## antiparallel bilayer of boron phosphide in Ab Cb stacking, sites lettered from the bottom, anions in capitals
rev-vdW-DF2 results
remark: not checked against measurements
valence band maximum with respect to the top-surface vacuum level: -5.338 eV
E_CBM w.r.t. the vacuum above the top surface: -4.911 eV

## Ti(CH₃)Cl₃ on Al₃Ti(110) with Al termination and an C precoverage of 10.7 per nm², 1.4 nm² cell
rev-vdW-DF2 results
remark: this method missed its lab check on clean surfaces; the surface itself rearranges; the layer rearranges into a lower form than its reference; an adsorbed state may be short-lived; it may split as it lands; may include a further rebuilding of the surface
E_ads (negative if bound): -3.94 eV
ΔE_ads relative to the clean surface (positive = weaker adsorption): -1.70 eV

## acid ionization [Fe(C₆H₆O₇)(H₂O)₃](aq) ⇌ H⁺(aq) + [Fe(C₆H₅O₇)(H₂O)₃]⁻(aq), ligand, in any protonation state: citrate
r2SCAN-D4/SMD//B3LYP-D4 with no outer waters and a literature proton hydration energy results
remark: the same calculation in ωB97M-V/SMD missed its lab check; the method's mean absolute error on like measurements is 4.0 log units
pK_a at 25 °C: 4.3

## t-phase Hf₀.₅Zr₀.₅O₂ (space group P42/nmc) with 12.5 cation% Ti, clamped to the polar phase's (111) plane at +2% biaxial strain, in its own lowest orientation, one quasi-random Hf14Zr14Ti4O64 cell
r2SCAN+rVV10 results
remark: the tetragonal cell is distorted, and is tetragonal only on average
effective CN of Ti: 5.0
mean bond length around Ti: 1.927 Å
effective CN of Hf: 6.1
mean bond length around Hf: 2.108 Å
effective CN of Zr: 6.4
mean bond length around Zr: 2.138 Å

## Co/Pt(100), single adatom at a close-packed step
r2SCAN+rVV10 results
remark: this method missed its lab check on barriers
Ea for hopping on the upper terrace: 1.023 eV
activation energy for adatom hopping along the foot of the step: 0.692 eV
activation energy for hopping down over the step edge, starting at the upper edge: 1.089 eV
ESB for a descending hop (descent transition state relative to terrace transition state): 0.223 eV
step-edge exchange barrier for downward transport, referenced to the adatom at the upper edge: 0.835 eV
ESB for descent by exchange (descent transition state relative to terrace transition state): -0.031 eV

## O vacancy close to the SiO₂/Si₀.₂₅Ge₀.₇₅(001) interface, with unstrained Si₀.₂₅Ge₀.₇₅, 1.5 Å into the amorphous SiO2 from interface 1, at a site bonded to 2 Si
DFT-HSE06 results
remark: one site in one model; not converged with the cell's size; this method missed its lab check
effective Hubbard correlation energy U of the defect at charge +1: -1.49 eV

## monoclinic HfO₂(1̄11) hydroxylated to 2.3 bridged and 2.3 terminal OH groups/nm², C atom (bonded to 3 H and Al) of intact adsorbed AlHMe2, coverage 0.76 per nm²
r2SCAN on r2SCAN+rVV10 geometries results
remark: a bond of the surface opens
Bader atomic charge q(C) in the electronic ground state: -0.60 e
Bader charge of C with the core hole (hole charge included): -1.30 e
screening electrons gained by the adsorbate with the core hole (Bader count, which overstates charge transfer): 0.16

## 4H-silicon carbide [P6₃mc], C-site F complexed with Si-site Sc (F_C–Sc_Si), in its lowest form at each charge
DD-r2SCAN results
remark: not checked against measurements
algebraically smallest eigenvalue of Pij, the elastic dipole tensor, in the +2 charge state with EF at the valence-band edge (positive if the crystal expands): 7.2 eV
intermediate principal value of the elastic dipole tensor (positive = expansive) for charge state +2, Fermi level at the VBM: 19.7 eV
P1 in the +2 charge state for EF = Ev (elastic dipole principal values ordered P1 ≥ P2 ≥ P3, positive for dilatation of the crystal): 20.9 eV

## β-Si3N4 [P63/m], B on Si's site next to Mg on Si's site, charge 0, spin 1/2, about C1 symmetry, nucleus: N with 1 N at 1.44 Å, 1 Si at 1.85 Å and 1 Mg at 2.06 Å, with the most spin
r2SCAN on HSE06 geometries results
remark: in a test radical the isotropic part was over 25% off the all-electron value
¹⁴N isotropic hyperfine coupling constant: 57.0 MHz
¹⁴N anisotropic hyperfine constant b (A∥ = a + 2b): 38.1 MHz

## an extra Bi atom in amorphous Ta50Si20N30, relaxed from the largest voids, mean over sites
PBEsol on r2SCAN geometries results
remark: the same calculation in r2SCAN missed its lab check; a learned potential made the glass; single hops understate the barrier to diffusion
smallest single-jump activation barrier: 2.52 eV

## hydroxylated α-Al₂O₃(0001) surface with 15.3 nm⁻² of bridging OH, reaction O-H* + AsCl3 → O-AsCl2* + HCl (first ligand exchange), 1.37 nm² cell
rev-vdW-DF2//r2SCAN+rVV10 results
remark: not checked against measurements
E_ads before reaction (negative = bound): -0.80 eV
reaction energy with reactants and products at infinite separation: -0.30 eV
pre-desorption reaction energy E_rxn (vs. separated reactants): -0.83 eV
energy required to desorb the gaseous product: 0.53 eV

## one CH₄ molecule on unsupported graphene containing a single-hexagon pore of six vacant sites, in its physisorption well
r2SCAN+rVV10 results
remark: the molecule can also react with the sheet
center-of-mass distance from the midplane of the sheet: 2.33 Å
COM-to-defect-center distance projected onto the sheet plane: 0.00 Å
atoms-in-molecules (AIM) net charge of the molecule: -0.01 e
shortest H(molecule)–C(sheet) distance: 3.17 Å
longest C–H bond, molecule: 1.091 Å
greatest distance by which a membrane atom is displaced: 0.01 Å

## zinc(II) selenide, Se-site H (H_Se), charge +1, H relaxed off the site, no free-carrier scattering, 1e20 defects/cm³
r2SCAN + T-matrix and Boltzmann transport results
remark: this method missed its lab check on dopants that give free carriers
average phonon-defect scattering rate at 0.5 THz due to the mass difference only: 0.024 ns⁻¹
average phonon-defect scattering rate at 1 THz due to the mass difference only: 0.40 ns⁻¹
average phonon-defect scattering rate at 1.5 THz due to the mass difference only: 2.2 ns⁻¹
average phonon-defect scattering rate at 2 THz due to the mass difference only: 9.2 ns⁻¹
average phonon-defect scattering rate at 3 THz due to the mass difference only: 36 ns⁻¹

## non-crystalline Ga-Zn oxide of metal composition Ga:Zn = 2:1, O atom (bonded to 2 Ga; to 3 Ga without the defect; 2.19 Å from the defect) at interstitial H (charge -1; as a hydroxyl; nearest metals Ga at 2.4 Å, Ga at 2.6 Å, Ga at 2.9 Å, Zn at 3.0 Å and Ga at 3.1 Å)
HSE06 on r2SCAN geometries results
remark: such values missed their lab check; a learned potential made the glass; metals trap two of the electrons
oxygen-17 quadrupolar coupling C_Q: -5.33 MHz

## interstitial C near the interface of nitrided SiO2 on 4H-SiC(11-20), 0.9 Å into the 4H-SiC from interface 2, bonded to 1 O at charge +2, bonded to 1 N + 3 Si at charge -2
DFT-r2SCAN results
remark: one site in one model; the same calculation in HSE06 missed its lab check
effective Hubbard correlation energy U of the defect at charge 0: 1.68 eV

## pristine Ni(111), ordered monolayer of the phosphonic acid C6H7O3P (R-PO(OH)2 → RPO3H* + ½ H2, R = phenyl), 3.85 molecules per nm², 2 per cell
rev-vdW-DF2 results
avg. no. of bonds to substrate: 3 per molecule
mean bond length between adsorbate O and surface Ni: 2.07 Å